Simulation summary

* rhombohedral ScF₃ in R-3c, neutral F self-interstitial (Fᵢ), 32-atom cell: DFT-r2SCAN net spin magnetic moment per cell 1 μ_B, maximum site-projected spin moment 0.460 μ_B